DFT-r2SCAN gives an H atom (of a hydroxyl; nearest O at 0.982 and 1.84 Å; its O has Ga at 1.92 Å (which has 4 O), In at 2.21 Å (6 O), Zn at 2.29 Å (5 O)) at interstitial H (charge +1; as a hydroxyl; nearest metals Zn at 2.2 Å, Ga at 2.3 Å, In at 2.4 Å, In at 2.6 Å and Zn at 2.7 Å) in amorphous InGaZnO4 (remark: such values missed their lab check, which had only other elements; a learned potential made the glass) a quadrupole coupling C_Q of ²H of 0.238 MHz and a field-gradient asymmetry η of 0.07.